DFT results

compound & case & theory & remark & result \\
\hline
Cl substituting for Al at the Σ7 (321)[-111] symmetric tilt grain boundary in CsCl-type NiAl & 3.26 solute atoms per nm² & r2SCAN + Landauer transport & this method missed its lab check on pure metals' clean boundaries; the solute changed the boundary's structure; may not be converged & Δγ$_{GB}$ (specific resistance change from the clean GB) 0.227 fΩ m²; AR 0.967 fΩ m²; 1 − T̄ (T̄ = mean electron transmission probability) 50.3 %; Landauer conductance divided by cross-sectional area 0.5201 ×10¹⁵ S/m² \\
Ti in the Σ11 (113) symmetric grain boundary with a [1$\bar{1}$0] tilt axis in bcc Mo & substituting for Mo, 3.04 solute atoms per nm² & r2SCAN + Landauer transport & this method missed its lab check on pure metals' clean boundaries; may not be converged & Δγ$_{GB}$ (specific resistance change from the clean GB) -0.041 fΩ m²; AR 0.817 fΩ m²; 1 − T̄ (T̄ = mean electron transmission probability) 49.9 %; Landauer conductance divided by cross-sectional area 0.6112 ×10¹⁵ S/m² \\
θ-CuAl$_{2}$ (101)[010] STGB containing Si substituted for Al & 4.34 solute atoms per nm² & PBEsol + Landauer transport & the same calculation in r2SCAN missed its lab check on pure metals' clean boundaries; a lower structure of the clean boundary exists; may not be converged & Δγ$_{GB}$ (specific resistance change from the clean GB) 0.107 fΩ m²; AR 0.745 fΩ m²; 1 − T̄ (T̄ = mean electron transmission probability) 43.0 %; Landauer conductance divided by cross-sectional area 0.5772 ×10¹⁵ S/m² \\
Zn at the Σ11 (113)[1-10] symmetric tilt grain boundary in fcc Ir & substituting for Ir, 1.17 solute atoms per nm² & PBEsol + Landauer transport & the same calculation in r2SCAN missed its lab check on pure metals' clean boundaries; may not be converged & Δγ$_{GB}$ (specific resistance change from the clean GB) 0.073 fΩ m²; AR 0.351 fΩ m²; 1 − T̄ (T̄ = mean electron transmission probability) 41.9 %; Landauer conductance divided by cross-sectional area 1.192 ×10¹⁵ S/m² \\
S at the Σ5 (310)[001] symmetric tilt grain boundary of Rh (fcc) & interstitial, 4.38 solute atoms per nm² & PBEsol + Landauer transport & the same calculation in r2SCAN missed its lab check on pure metals' clean boundaries; the solute changed the boundary's structure; may not be converged & Δγ$_{GB}$ (specific resistance change from the clean GB) 0.096 fΩ m²; AR 0.639 fΩ m²; 1 − T̄ (T̄ = mean electron transmission probability) 60.0 %; Landauer conductance divided by cross-sectional area 0.9389 ×10¹⁵ S/m² \\
O atom in an interstitial site of the asymmetric 22° (10 $\bar{9}$ $\bar{1}$ 7)/(5 $\bar{1}$1 6 7) GB in hcp Ru & site ranked 26 of 136 from the most stable by a learned potential, 0.84 solute atoms per nm² & r2SCAN + Landauer transport & this method missed its lab check on pure metals' clean boundaries; the solute changed the boundary's structure & Δγ$_{GB}$ (specific resistance change from the clean GB) -0.014 fΩ m²; AR 0.648 fΩ m²; average reflection probability R for electrons incident from the (10 $\bar{9}$ $\bar{1}$ 7) grain 50.2 %; average reflection probability R for electrons incident from the (5 $\bar{1}$1 6 7) grain 51.3 %; Landauer conductance divided by cross-sectional area 0.7829 ×10¹⁵ S/m² \\
C solute occupying an interstitial site at a Σ75 (3 $\bar{4}$ 0)/(2 $\bar{1}$1 10) asymmetric boundary in bcc W, θ = 52.2° & site ranked 43 of 135 from the most stable by a learned potential, 0.66 solute atoms per nm² & r2SCAN + Landauer transport & this method missed its lab check on pure metals' clean boundaries & Δγ$_{GB}$ (specific resistance change from the clean GB) 0.040 fΩ m²; AR 1.66 fΩ m²; average reflection probability R for electrons incident from the (3 $\bar{4}$ 0) grain 57.3 %; average reflection probability R for electrons incident from the (2 $\bar{1}$1 10) grain 57.8 %; Landauer conductance divided by cross-sectional area 0.3463 ×10¹⁵ S/m² \\
P substituting for Al at the Σ3 (112)[1-10] symmetric tilt grain boundary in CsCl-type RuAl & 4.59 solute atoms per nm² & LAK + Landauer transport & the same calculation in r2SCAN missed its lab check on pure metals' clean boundaries; the solute hardly binds there; the solute's site lies off the boundary plane; may not be converged & Δγ$_{GB}$ (specific resistance change from the clean GB) 0.18 fΩ m²; AR 0.877 fΩ m²; 1 − T̄ (T̄ = mean electron transmission probability) 54.5 %; Landauer conductance divided by cross-sectional area 0.6211 ×10¹⁵ S/m² \\
nickel on the Al sublattice at the Σ5 (210)[001] symmetric tilt grain boundary in L1₂-ordered Al$_{3}$Sc & 0.89 solute atoms per nm² & LAK + Landauer transport & the same calculation in r2SCAN missed its lab check on pure metals' clean boundaries; may not be converged & Δγ$_{GB}$ (specific resistance change from the clean GB) 0.44 fΩ m²; AR 2.01 fΩ m²; 1 − T̄ (T̄ = mean electron transmission probability) 53.5 %; Landauer conductance divided by cross-sectional area 0.2669 ×10¹⁵ S/m² \\
O at the Σ19 (331)[1-10] symmetric tilt grain boundary in fcc Cu & interstitial, 0.9 solute atoms per nm² & LAK + Landauer transport & the same calculation in r2SCAN missed its lab check on pure metals' clean boundaries; may not be converged & Δγ$_{GB}$ (specific resistance change from the clean GB) 0.108 fΩ m²; AR 0.372 fΩ m²; 1 − T̄ (T̄ = mean electron transmission probability) 30.0 %; Landauer conductance divided by cross-sectional area 0.8072 ×10¹⁵ S/m² \\
substitutional S (Si site) at the (101) twin boundary of NiSi in the MnP structure & 1.98 solute atoms per nm² & PBEsol + Landauer transport & the same calculation in r2SCAN missed its lab check on pure metals' clean boundaries; a lower structure may exist; may not be converged & Δγ$_{GB}$ (specific resistance change from the clean GB) -0.17 fΩ m²; AR 1.44 fΩ m²; 1 − T̄ (T̄ = mean electron transmission probability) 47.7 %; Landauer conductance divided by cross-sectional area 0.3309 ×10¹⁵ S/m² \\
interstitial C at the Σ9 (221)[1-10] symmetric tilt grain boundary in fluorite CoSi2 & 2.36 solute atoms per nm² & LAK + Landauer transport & the same calculation in r2SCAN missed its lab check on pure metals' clean boundaries; may not be converged & Δγ$_{GB}$ (specific resistance change from the clean GB) -0.4 fΩ m²; AR 1.66 fΩ m²; 1 − T̄ (T̄ = mean electron transmission probability) 57.2 %; Landauer conductance divided by cross-sectional area 0.3450 ×10¹⁵ S/m² \\
Al_Ir at the asymmetric Σ75 (3 $\bar{4}$ 0)/(2 $\bar{1}$1 10) GB (θ = 52.2°) in CsCl-structured IrAl & lowest arrangement found, 1.49 antisite atoms per nm² & LAK + Landauer transport & the same calculation in r2SCAN missed its lab check on pure metals' clean boundaries; includes any change in the boundary's own structure; may not be converged & Δγ$_{GB}$ (specific resistance change from the clean GB) -0.94 fΩ m² \\
interstitial N at the (131) twin boundary in C54 TiSi2 & 1.37 solute atoms per nm², with a the shortest axis and c the longest & PBEsol + Landauer transport & the same calculation in r2SCAN missed its lab check on pure metals' clean boundaries; may not be converged & Δγ$_{GB}$ (specific resistance change from the clean GB) -0.080 fΩ m²; AR 1.84 fΩ m²; 1 − T̄ (T̄ = mean electron transmission probability) 53.4 %; Landauer conductance divided by cross-sectional area 0.2900 ×10¹⁵ S/m² \\